compound; case; functional; remark; ⁶⁷Zn quadrupolar coupling constant C_Q [MHz]; EFG asymmetry parameter η
InGaZnO4 (amorphous); "Zn atom (bonded to 4 O; 2.53 Å from the defect) at interstitial H (charge -1; as a hydroxyl; nearest metals Zn at 2.3 Å, Zn at 2.5 Å, Zn at 2.6 Å, In at 2.7 Å and Ga at 3.3 Å)"; r2SCAN; "such values missed their lab check; a learned potential made the glass; it may ionize in a larger cell; metals trap two of the electrons, and in HSE06 such forms are almost never as stable as charge +1"; -14.9; 0.78